First-principles data

Within DFT (PBE), ordered Ga₀.₅Al₀.₅N [P3m1, No. 156] (remark: doubtful: it includes the strain energy of another functional's geometry) is found to have a formation energy of -0.93 eV per atom. Within DFT-LDA, VWTa₂Ge₂Si₆ [I4mm, No. 107] (remark: doubtful: it includes the strain energy of another functional's geometry) is found to have a formation energy of -0.39 eV per atom. Within DFT (PBEsol), Na₂TeO₃ [P3̄, No. 147] is found to have a formation energy of -1.50 eV per atom. Experiment gives Na2TeO3 (P21/c) a formation enthalpy of -1003 kJ/mol. Al₆AsP₅ [P31m, No. 157] was studied in SevenNet-l3i5 (machine-learned potential), where its formation energy equals -0.61 eV per atom. A nanosheet of Bi₂Te₃ [R3̄m, No. 166] (1 monolayer) was studied in DFT-LDA (remark: doubtful: it includes the strain energy of another functional's geometry), where its formation energy equals -0.14 eV per atom. InGaSe2 [P3m1] was studied in PBE+D3(BJ), where its formation energy equals -0.49 eV per atom. Within DFT (PBEsol), a nanosheet of Bi₄Sb₂S₉ is found to have a formation energy of -0.33 eV per atom. NaLiTa₂O₆ [R3, No. 146] was studied in SevenNet-0 (machine-learned potential), where its formation energy equals -2.70 eV per atom. Within LAK, W₂Pt₄NiSi₅ [Pm, No. 6] (remark: doubtful: it includes the strain energy of another functional's geometry) is found to have a formation energy of -0.33 eV per atom. Within DFT (PBE), ordered In₀.₇₅Ga₀.₂₅N [P4̄3m, No. 215] is found to have a formation energy of -0.01 eV per atom. A nanosheet of HfVS₄ [P2/m, No. 10] (1 monolayer) was studied in SevenNet-l3i5 (machine-learned potential) (remark: doubtful: it includes the strain energy of another functional's geometry), where its formation energy equals -1.15 eV per atom. Within PET-OMat-S (machine-learned potential), Ge₅C₃ [Cm, No. 8] is found to have a formation energy of 0.60 eV per atom. Within PET-OMAD-S (machine-learned potential), HfTe₂ [P3̄m1, No. 164] (remark: doubtful: it includes the strain energy of another functional's geometry) is found to have a formation energy of -0.83 eV per atom. AgGaNBr [R3m, No. 160] was studied in DFT (PBE) (remark: doubtful: it includes the strain energy of another functional's geometry), where its formation energy equals -0.12 eV per atom. ordered Cd₀.₇₅Hg₀.₂₅S [Cm, No. 8] was studied in LAK (remark: doubtful: it includes the strain energy of another functional's geometry), where its formation energy equals -0.70 eV per atom. In₉Al₂GaAs₁₂ [Cm, No. 8] was studied in DFT (PBE), where its formation energy equals -0.27 eV per atom. MgCd₂ZnS₄ [P3m1, No. 156] was studied in PET-OMAD-S (machine-learned potential), where its formation energy equals -0.86 eV per atom. A nanosheet of PdTaNbS₆ was studied in PET-OMAD-S (machine-learned potential), where its formation energy equals -0.90 eV per atom. Within PET-OMAD-S (machine-learned potential), ZnGeN2 [R-3m] is found to have a formation energy of 0.04 eV per atom. Ti₂AlN [P6₃/mmc, No. 194] was studied in DFT (PBEsol), where its formation energy equals -1.31 eV per atom. Within PET-MAD-S 1.6 (machine-learned potential), Ba2Si3Ge [Imm2] is found to have a formation energy of -0.45 eV per atom. Zn₄SeS₂Te [Amm2, No. 38] was studied in DFT (PBEsol), where its formation energy equals -0.63 eV per atom. KPb2 [Fd-3m] was studied in DFT-LDA (remark: doubtful: it includes the strain energy of another functional's geometry), where its formation energy equals -0.24 eV per atom. Hg₂AlIn₃Se₈ [C2, No. 5] was studied in PW91, where its formation energy equals -0.60 eV per atom. Within PET-OMAD-S (machine-learned potential), GeBiSbSe₄ [R3m, No. 160] (remark: doubtful: it includes the strain energy of another functional's geometry) is found to have a formation energy of -0.27 eV per atom. NaLaCd4P4 [P2/m] was studied in PET-MAD-S 1.6 (machine-learned potential), where its formation energy equals -0.64 eV per atom. Within rVV10, ordered GeS₀.₅Te₀.₅ [P2₁/m, No. 11] is found to have a formation energy of -0.23 eV per atom. ordered Hg₀.₅Zn₀.₅Te [P3m1, No. 156] was studied in SevenNet-l3i5 (machine-learned potential), where its formation energy equals -0.30 eV per atom. Within DFT (r2SCAN), Ge2Sb4Se3Te5 [Cm] (remark: doubtful: it includes the strain energy of another functional's geometry) is found to have a formation energy of -0.13 eV per atom. Within DFT (PBEsol), TiVO₄ [P4̄2₁m, No. 113] is found to have a formation energy of -2.77 eV per atom. Within PET-OMAD-S (machine-learned potential), ordered Al₀.₂₅In₀.₇₅As [P4̄3m, No. 215] is found to have a formation energy of -0.25 eV per atom. Within PET-OMat-S (machine-learned potential), Ga₃Al₅As₄Sb₄ [P3m1, No. 156] is found to have a formation energy of -0.23 eV per atom.